Computed values

silicon (Si), complex formed by a Ga substitutional and the C interstitial (Ga_Si–Cᵢ), charge 0, spin 1/2, about C2v symmetry, nucleus: Si with 4 Si at 2.33 to 2.36 Å, 3.23 Å from the atom with the most spin, mean of 4 alike / HSE / atomic spin population (Voronoi partitioning): 0.033 electrons / net s-electron spin within the atom's projector augmented-wave sphere: 0.004 electrons / p-orbital spin population in the atom's PAW sphere: 0.011 electrons / integrated d spin density inside the atomic PAW sphere: 0.001 electrons
3C-silicon carbide, carbon–silicon divacancy (VC–VSi), 3C polytype, charge -1, spin 1/2, about Cs symmetry, nucleus: Si with 4 C at 1.88 to 1.89 Å, 4.62 Å from the atom with the most spin / HSE / atomic spin population (Voronoi partitioning): 0.005 electrons / net s-electron spin within the atom's projector augmented-wave sphere: 0.001 electrons / p-orbital spin population in the atom's PAW sphere: 0.002 electrons / integrated d spin density inside the atomic PAW sphere: 0.001 electrons
monoclinic hafnium oxide, Ru interstitial (Ruᵢ), charge +1, spin 1/2, about Ci symmetry, nucleus: Hf with 7 O at 2.04 to 2.24 Å, 7.03 Å from the atom with the most spin, mean of 2 alike / r2SCAN on HSE06 geometries / atomic spin population (Voronoi partitioning): 0.000 electrons
α-quartz silica in P3₂21, complex formed by As incorporated on the Si sublattice and the F interstitial (As_Si–Fᵢ), charge +1, spin 1/2, about C1 symmetry, nucleus: Si with 4 O at 1.59 to 1.65 Å, 2.88 Å from the atom with the most spin / PBEsol on HSE06 geometries / atomic spin population (Voronoi partitioning): 0.003 electrons